Calculated properties

| Formula | Symmetry | Case | Functional | Remark | Vacuum work function [eV] |
|---|---|---|---|---|---|
| Cr2O3 | - | (010)-oriented film, ≈8 Å thick, Cr → V substitution at the outermost Cr sites | MS-B86bl | - | 4.01 |
| WNiSi | - | (001)-oriented film, ca. 10 Å thick, in the ordered crystal's own setting, outermost W sites occupied by Co | HSE06 hybrid DFT | doubtful | 4.69 |
| (001) Ir2RhAl8 surface | Immm | 5.7 Å thick film | HSE12s | - | 4.72 |
| (11-20) Nb3CrAl2C2 surface | P3m1 | 7.6 Å thick film | r2SCAN meta-GGA | doubtful | 3.63 |